GGA-PBE predicts that Co₂CuTa [No. 123] (keeping the TiTaCo₂ lattice) has a magnetic moment of 0.14 Bohr magnetons per atom.

GGA-PBEsol predicts that ordered InP₀.₅Sb₀.₅ [No. 160] has a mean density of states in a window of roughly ±0.2 eV centred on EF of 0.063 states/eV per atom.

r²SCAN gives AlCdClS₂ [No. 10] (P = 3 GPa) a longest center-to-vertex distance in the S coordination polyhedron of 2.501 angstrom and a (V − V0)/V0 of -5.774 %.

r²SCAN predicts that ordered CdS₀.₂₅Se₀.₇₅ [No. 47] has a mean atomic volume of 22.3 Å³/atom.